DD-PBE0 predicts that self-trapped holes (a peroxide at charge +2) in amorphous In-Zn oxide (In:Zn = 1:5) (on atoms within a few Å of an O site at the top of the valence band, originally bonded to Zn at 1.97 Å, Zn at 1.98 Å, Zn at 2.09 Å, In at 2.10 Å) (remark: a learned potential made the glass; not checked against measurements, and a related check on crystals missed; one site in one model) has an E_CBM - E(+2/0) of 1.72 eV and an E(+2/0) - E_VBM of 1.11 eV. transition-state theory on HSE06-D3(BJ)//r2SCAN+rVV10 gives the reaction CoCp2 → C10H9Co* + H* (by C-H scission; CoCp2 = bis(cyclopentadienyl)cobalt) on Cu native-oxide surrogate, Cu2O(100) with 5.6 bridging OH per square nanometer (1.43 nm² cell, gas at 10 Pa) (remark: r2SCAN+rVV10 missed its lab check on sticking probabilities; a higher saddle may lie on the way; with estimated vibrations) a log10 of the rate constant from the adsorbed state in s⁻¹ at 250 °C of -1.3. harmonic transition-state theory on RPBE//rev-vdW-DF2 gives the reaction CNH2* → NH2* + C* on Si-terminated ZrSi2(021) (axes c < a < b) a log10 k_fwd (s⁻¹) at 200 °C of 9.2, a log10 k_fwd (s⁻¹) at 300 °C of 9.9, a log10 k_fwd (s⁻¹) at 400 °C of 10.4 and a log10 of the reverse rate constant in s⁻¹ at 300 °C, per site at unit coverages of -4.9. B3LYP-D4/C-PCM predicts that the third transition state in the aqueous cleavage of the Si-Si bond of SiH2(OH)-SiH2SiH3 (a cluster model of silicon) by HF (3 further explicit waters, etchant at 1 mol/L, associative path; at this point: H transfer) has a Si–Si(leaving group) distance of 4.104 angstrom and a modulus of the imaginary frequency ω_i of 701 cm⁻¹. B2GP-PLYP-D3(BJ)//ωB97X-D3(BJ) predicts that the gas-phase dissociative ionization e⁻ + GaMe(Me-amd) → GaMe + Me-amd⁺ (rearranged) + 2 e⁻ (Me-amd: N,N'-dimethylacetamidinato) (remark: not checked against measurements) has a thermochemical onset at 0 K of 10.54 eV. ωB97X-D3(BJ) predicts that the product complex of the gas-phase ligand exchange MoO2F2 + Al(CH3)2Cl → MoO2ClF + Al(CH3)2F (singlet) has an Al-F internuclear distance for the bond formed in going from reactants to products of 1.78 angstrom and an Al-F Mayer bond order (bond formed by the reaction) of 0.66. scalar-relativistic ωB97M-V gives an isolated Ne⁰–Ru⁰ atom pair (lowest electronic state found, relative to the separate atoms) (remark: not checked against measurements) an energy relative to the separated atoms at R = 0.5 Å of 878.0 eV, an energy relative to the separated atoms at R = 0.6 Å of 476.8 eV, an energy relative to the separated atoms at R = 0.7 Å of 273.2 eV, an energy relative to the separated atoms at R = 0.8 Å of 167.0 eV, an energy relative to the separated atoms at R = 0.9 Å of 106.4 eV and an energy relative to the separated atoms at R = 1 Å of 68.89 eV. r2SCAN+rVV10//rev-vdW-DF2 predicts that the reaction Ru(CH2CHCHCH2)(PhEt)* → Ru(cyclo[C(CHCH3)CHCHCHCHCH])(CH2CHCHCH2)* + H* on Ru(0001) (PhEt: ethylbenzene) (remark: the same calculation in rev-vdW-DF2 missed its lab check) has an activation energy (E_a) relative to the adsorbed reactant state of 0.47 eV and a TS energy vs. gas-phase reactant of -3.45 eV. scalar-relativistic MP2 gives an isolated pair of neutral Ge and La atoms (lowest electronic state found, relative to the separate atoms) (remark: not checked against measurements) an energy relative to the separated atoms at R = 2 Å of 0.625 eV, an energy relative to the separated atoms at R = 2.2 Å of -1.706 eV and an energy relative to the separated atoms at R = 2.4 Å of -2.235 eV. ωB97X-D3(BJ) predicts that gaseous FeO(OH)⁺ (quintet, cation of: hydroxooxoiron) has an ω_1 (harmonic, 6 modes in ascending order) of 256 cm⁻¹, an ω_2 (harmonic, 6 modes in ascending order) of 486 cm⁻¹, an ω_3 (harmonic, 6 modes in ascending order) of 781 cm⁻¹, an ω_4 (harmonic, 6 modes in ascending order) of 850 cm⁻¹, an ω_5 (harmonic, 6 modes in ascending order) of 1030 cm⁻¹ and an ω_6 (harmonic, 6 modes in ascending order) of 3763 cm⁻¹. PBEsol at r2SCAN's lattice gives the H–vacancy complex (H_i–Va_O) in baddeleyite (zirconia) (charge -1, at a 4-fold site of O, C1 symmetry, local vibrational mode: the highest of 2) (remark: the structure may be metastable in r2SCAN) a harmonic vibrational frequency (72-site supercell, single k-point) of 1383 cm⁻¹. HSE gives Ag replacing Ga (Ag_Ga) in corundum-type gallium oxide (remark: less sure for a partly filled d or f shell; the host's gap may be too narrow) an E(-1/-2) - E_VBM of 3.12 eV and an E_CBM - E(-1/-2) of 1.51 eV. rev-vdW-DF2//r2SCAN+rVV10 predicts that AsH3 adsorbed on non-crystalline SiO2 after drying, with strained, exposed Si atoms and 1.4 free OH per square nanometre (coverage 0.69 per nm², intact) (remark: the same calculation in r2SCAN+rVV10 missed its lab check; one small patch, and a learned potential made the glass; the surface is metastable, as it has a lower form) has a binding energy to the surface (negative if bound) of -0.34 eV. PBEsol + Boltzmann transport gives bcc Mo(211) under a thin melt-quenched Ru layer (layer of 33 atoms per nm², mean of 2 samples, 146 Å² surface cell) (remark: the same calculation in r2SCAN missed its lab check; a learned potential made the layer; so thin a layer can crystallize, which makes the result depend on the cell; the samples are probably one ordered structure) a degree of diffuse electron scattering, 1 - p (0 when purely specular) of 0.656, a resistivity size-effect coefficient per surface, Δρ × t, thick-film limit, average over current directions of 7.31 μΩ cm nm, a Δρ·d per surface, thick-film limit, I ∥ [1-1-1] of 6.45 μΩ cm nm and a Δρ·d per surface, thick-film limit, I ∥ [01-1] of 8.16 μΩ cm nm. r²SCAN predicts that Bi replacing Si (Bi_Si) in zinc-blende GeSi (space group F-43m) (ordered model, charge +1) has an on-site IFC of Bi (isotropic) of 11.5 eV/Å². ωB97M-V//ωB97X-D3(BJ) gives the gas-phase dissociation MoF(NH2)⁺ → MoF⁺ + NH2 (remark: not checked against measurements) a D(0 K) of 3.65 eV. r2SCAN+rVV10 gives an isolated Ru adatom on O-covered Mo(110) (0.5 ML O in threefold hollows, 2×1 structure) a nearest-neighbor Mo distance at the saddle point of the minimum-barrier hop of 2.24 angstrom, a height above the topmost atom of the clean surface at the saddle point of the lowest-barrier hop of 0.70 angstrom, a Bader charge at the saddle point of the lowest-barrier hop of -0.19 e and an abs(μ_spin) on the adatom (Hirshfeld, easiest-hop saddle) of 0.84 μ_B. CCSD(T)//ωB97X-D3(BJ) gives the electron-induced dipolar dissociation of gaseous GaF(OH)2 into GaF(OH)⁺ and OH⁻ (remark: not checked against measurements) a thermochemical onset at 0 K of 11.09 eV. r2SCAN+rVV10 predicts that a gain peak (mostly the antisymmetric C-H stretch of CH3 bonded to Si) in the infrared difference spectrum (after less before, reacting groups only, field normal to the surface, 20 cm-1 line width) of the step SiMe3(NMe2) → SiMe3* + NMe2* on bare α-Al2O3(0001) (1.4 nm² cell) (remark: such values missed their lab check in r2SCAN+rVV10; the product may have lower forms) has a harmonic frequency of 3090 cm⁻¹. LAK on r2SCAN geometries gives an O atom (bonded to 2 In and 1 Zn at 1.94 to 2.19 Å) in amorphous indium-zinc oxide (1:3 In:Zn) (defect-free, quenched sample 2) (remark: such values missed their lab check; a learned potential made the glass) a ¹⁷O C_Q of 2.70 MHz. RPBE//r2SCAN+rVV10 predicts that the reaction C6H6N* + H2O → aniline + OH* at a full inhibitor layer of aniline (bound by aniline → C6H6N* + ½ H2; 2.0 per nm²) on bare W(110) (1.48 nm² cell) (remark: r2SCAN+rVV10 missed its lab check on layers' densities and losses; a higher saddle may lie on the way; includes a rearrangement of the surface; the saddle covers only part of the step; the top comes before the co-reactant splits) has an energy barrier with respect to the adsorbed state of 0.38 eV. RPBE-D3//r2SCAN+rVV10 gives SiCl4 adsorbed on bare diamond(100), with symmetric dimers (2×1) (coverage 0.99 per nm², intact) (remark: the same calculation in r2SCAN+rVV10 missed its lab check; at best metastable, as a reacted form is lower in r2SCAN+rVV10) a binding energy to the surface (negative if bound) of -0.29 eV. r2SCAN on r2SCAN+rVV10 geometries gives an N atom (bonded to 2 C and Zr; one of 2 alike) of intact adsorbed Zr(NMe2)4 on OH-terminated amorphous HfO2 (6.7 OH nm⁻²) (coverage 0.84 per nm²) (remark: one small patch, and a learned potential made the glass; at best metastable, as a reacted form is lower; a bond of the surface opens) a ground-state QTAIM charge of N of -1.29 e, a final-state Bader charge of N, including the core-hole charge of -1.22 e, an adsorbate's uptake of Bader electrons in response to core ionisation (overstates the charge transfer) of 0.14 and a difference between the highest and lowest initial-state N 1s shifts of like atoms of 0.10 eV. harmonic transition-state theory on rev-vdW-DF2 predicts that the reaction RhO(cod)* → RhO* + cod* on Rh(111) (cod: 1,5-cyclooctadiene) (remark: this method missed its lab check on barriers; DFT didn't follow the whole path) has a log10 k_fwd (s⁻¹) at 200 °C of -5.7, a log10 k_fwd (s⁻¹) at 300 °C of -2.4, a log10 k_fwd (s⁻¹) at 400 °C of -0.1 and a log10 of the reverse rate constant in s⁻¹ at 300 °C, per site at unit coverages of 6.8.